monoclinic hafnium oxide, Ti_{Hf}–Lu_{Hf}, charge +1, spin 1, about C1 symmetry, nucleus: O with 2 Hf at 2.00 to 2.13 Å and 1 Lu at 2.14 Å, 5.24 Å from the atom with the most spin
functional: r2SCAN on HSE06 geometries
quadrupole coupling eQVzz/h of ¹⁷O: -1.36 MHz
net spin on the atom (in its Voronoi cell): 0.070 electrons

monoclinic zirconia, Fᵢ–Nb_{Zr}, charge -2, spin 1, about C1 symmetry, nucleus: O with 2 Zr at 2.04 to 2.10 Å, 1 Nb at 2.18 Å and 1 F at 2.30 Å, 2.18 Å from the atom with the most spin
functional: r2SCAN on HSE06 geometries
quadrupole coupling eQVzz/h of ¹⁷O: 2.67 MHz
net spin on the atom (in its Voronoi cell): 0.043 electrons